DFT results

crystal	system	functional	remark	result
adsorbed CHF₃ on hydroxylated anatase-TiO₂(001), 4.7 terminal OH/nm²	undissociated, 0.78 molecules/nm²	HSE06-D3//r2SCAN+rVV10	not checked against measurements; the real surface's reconstruction is left out	adsorption energy (negative if bound) -0.32 eV
gas-phase abstraction Ir(EtCp)(cod) + OH → Ir(cyclo[C(CH2CH2)CHCHCHCH])(cod) + H2O	cod: 1,5-cyclooctadiene	ωB97X-D3(BJ)	-	reaction entropy at 298 K and 1 bar 13.1 J/(mol K); zero-point contribution to the reaction enthalpy -6.0 kJ/mol